First-principles data

[DFT-HSE06] BeCN2 (space group I-42d), (310) surface, ending in Be over N, from the bulk band edges: ionization energy = 7.84 eV
[DFT-HSE06] CdC12N2H10Br2 (space group P-1), (100) surface, ending in Br over H, from the bulk band edges: ionization energy = 7.47 eV